{"formula": "ordered Cd0.625Hg0.125Zn0.25Se", "sg": "P3m1, #156", "case": "Sb atom occupying a Cd lattice site (SbCd) (site 5 of 5), Sb doping level: 6.67%", "xc": "PBE", "remark": "doubtful", "net spin moment of the cell [μB]": 0.334, "largest spin moment on one atom [μB]": 0.066}
{"formula": "InGa3Al2Sb6 (indium gallium aluminum antimonide)", "sg": "P3m1, #156", "case": "neutral vacancy on the Al sublattice (VAl) (site 1 of 2), 36-atom supercell", "xc": "PBEsol", "remark": "doubtful: the moment doesn't fit the electron count, so bands are partly filled on this k-mesh", "net spin moment of the cell [μB]": 0.556, "largest spin moment on one atom [μB]": 0.058}
{"formula": "CaF2", "sg": "Fm-3m", "case": "S substituting for F, 1 in 32", "xc": "PBEsol", "net spin moment of the cell [μB]": 1, "largest spin moment on one atom [μB]": 0.576}
{"formula": "magnesium germanium nitride", "sg": "R3m, #160", "case": "C atom occupying a N lattice site (CN) (next to 1 Ge), 1-in-32 replacement", "xc": "r2SCAN", "remark": "doubtful: the moment doesn't fit the electron count, so bands are partly filled on this k-mesh", "net spin moment of the cell [μB]": 1.25, "largest spin moment on one atom [μB]": 0.454}
{"formula": "ordered Ga0.5Al0.5N", "sg": "P3m1, #156", "case": "C atom occupying a N lattice site (CN) (site 5 of 6), C doping level: 16.7%", "xc": "r2SCAN+D3(BJ)", "remark": "doubtful", "net spin moment of the cell [μB]": 0.235, "largest spin moment on one atom [μB]": 0.076}
{"formula": "barium zirconium oxide", "sg": "I4/mcm, #140", "case": "N atom occupying an O lattice site (NO) (6-fold site), N doping level: 16.7%", "xc": "LDA", "net spin moment of the cell [μB]": 1, "largest spin moment on one atom [μB]": 0.275}
{"formula": "hafnium(IV) selenide", "case": "P atom occupying a Se lattice site (PSe) in a sheet, biaxial strain ε∥ = -0.8%, P doping level 7.14%", "xc": "HSE06", "remark": "doubtful: differences from other cells or methods may come from unequal k-meshes, smearings or other settings", "net spin moment of the cell [μB]": 0.000, "largest spin moment on one atom [μB]": 0.000}
{"formula": "ordered Mg0.5Zn0.5F2", "sg": "Cmmm, #65", "case": "neutral H in an interstitial position (H_i), biaxially strained by -2% in the (001) plane (tetragonal {001}), cell of 24 atoms", "xc": "LAK", "net spin moment of the cell [μB]": 1, "largest spin moment on one atom [μB]": 0.368}